Computed values

| crystal | space group | theory | shear modulus [GPa] | modulus of elasticity in tension [GPa] |
|---|---|---|---|---|
| Ag2CdSiTe3Se | #8 | r²SCAN | 15 | 39 |
| Bi2Ga4O9 | #55 | GGA-PBEsol | 52 | 131 |
| Ba2CoF6 | #139 | r2SCAN+U | 30 | 79 |
| PaCr2B6 | #71 | r²SCAN | 230 | 538 |
| Li3Al2CrO6 | #12 | r²SCAN | 106 | 258 |
| YbRe3O12 | #176 | r²SCAN | 9 | 25 |
| SrAg11 | #141 | r²SCAN | 20 | 57 |
| orthorhombic perovskite CaVO3 | - | r2SCAN+U | 100 | 255 |